Calculated properties

Al4InSb5 [Imm2, No. 44] / QSGW / computed band gap: 2.03 eV